Computed values

crystal, case, method, remark, result
a-InGaZnO4 (cooling rate 3 K/ps), "In atom (bonded to 6 O; 2.71 Å from the defect) at interstitial H (charge -1; as a hydroxyl; nearest metals Ga at 2.4 Å, Zn at 2.5 Å, Zn at 2.6 Å, In at 2.7 Å and In at 2.8 Å)", LAK on r2SCAN geometries, "such values missed their lab check, which had only other elements; a learned potential made the glass; metals trap two of the electrons, and in HSE06 such forms are almost never as stable as charge +1; includes a lasting rearrangement of the glass", ¹¹⁵In NMR quadrupolar coupling parameter C_Q 106 MHz
amorphous In-Ga-Zn oxide (In:Ga:Zn = 3:1:1), "In atom (bonded to 5 O; 3.99 Å from the defect) at interstitial H (charge +1; as a hydroxyl; nearest metals Ga at 2.5 Å, Zn at 2.6 Å, In at 2.7 Å, In at 2.9 Å and In at 3.1 Å)", HSE06 on r2SCAN geometries, "such values missed their lab check, which had only other elements; a learned potential made the glass", ¹¹⁵In NMR quadrupolar coupling parameter C_Q 332 MHz
amorphous In-Ga-Zn-O (In:Ga:Zn = 3:1:2), "In atom (bonded to 5 O at 2.09 to 2.19 Å), defect-free, quenched sample 3", HSE06 on r2SCAN geometries, "such values missed their lab check, which had only other elements; a learned potential made the glass; the sign means little, as η is near 1", ¹¹⁵In NMR quadrupolar coupling parameter C_Q 239 MHz
amorphous In-Ga-Zn oxide (In:Ga:Zn = 10:1:1), "In atom (bonded to 5 O at 2.07 to 2.21 Å), defect-free, quenched sample 1", HSE06 on r2SCAN geometries, "such values missed their lab check, which had only other elements; a learned potential made the glass; the sign means little, as η is near 1", ¹¹⁵In NMR quadrupolar coupling parameter C_Q 208 MHz
amorphous In-Ga-Zn oxide (In:Ga:Zn = 1:2:1), "In atom (bonded to 6 O; 3.18 Å from the defect) at an O vacancy holding one H (charge -1; as H on metal; the missing O was bonded to 1 In, 2 Ga and 1 Zn; nearest metals Ga at 1.8 Å, In at 2.0 Å, In at 2.2 Å, Zn at 2.5 Å and In at 3.2 Å)", HSE06 on r2SCAN geometries, "such values missed their lab check, which had only other elements; a learned potential made the glass; the structure isn't a minimum in HSE06; metals trap two of the electrons, and in HSE06 such forms are almost never as stable as charge +1", ¹¹⁵In NMR quadrupolar coupling parameter C_Q -277 MHz
amorphous In-Ga-Zn-O (In:Ga:Zn = 2:1:2), "In atom (bonded to 6 O; 3.31 Å from the defect) at an O vacancy holding two H (charge 0; as two H on metals; the missing O was bonded to 2 In, 1 Ga and 1 Zn; nearest metals Zn at 1.9 Å, In at 2.2 Å, Ga at 2.3 Å, In at 2.6 Å and Zn at 3.1 Å)", HSE06 on r2SCAN geometries, "such values missed their lab check, which had only other elements; a learned potential made the glass; includes a lasting rearrangement of the glass", ¹¹⁵In NMR quadrupolar coupling parameter C_Q -146 MHz
amorphous In-Zn-O with In:Zn = 1:1, "In atom (bonded to 6 O; 3.67 Å from the defect) at interstitial H (charge -1; as H on metal; nearest metals Zn at 1.7 Å, In at 1.8 Å, Zn at 2.5 Å, In at 2.8 Å and Zn at 3.3 Å)", r²SCAN, "such values missed their lab check, which had only other elements; a learned potential made the glass; usually not the lowest form at this charge", ¹¹⁵In NMR quadrupolar coupling parameter C_Q -243 MHz; electric field gradient asymmetry parameter 0.61
amorphous In-Ga-Zn-O (In:Ga:Zn = 2:2:1), "In atom (bonded to 6 O at 2.09 to 2.30 Å), defect-free, quenched sample 3", r²SCAN, "such values missed their lab check, which had only other elements; a learned potential made the glass", ¹¹⁵In NMR quadrupolar coupling parameter C_Q -137 MHz; electric field gradient asymmetry parameter 0.70
In2O3 with an amorphous structure, "In atom (bonded to 5 O; 3.91 Å from the defect) at interstitial H (charge -1; as a hydroxyl; nearest metals In at 2.6 Å, In at 2.6 Å, In at 2.8 Å, In at 2.9 Å and In at 3.0 Å)", r²SCAN, "such values missed their lab check, which had only other elements; a learned potential made the glass; it may ionize in a larger cell; metals trap two of the electrons, and in HSE06 such forms are almost never as stable as charge +1; includes a lasting rearrangement of the glass", ¹¹⁵In NMR quadrupolar coupling parameter C_Q -217 MHz; electric field gradient asymmetry parameter 0.18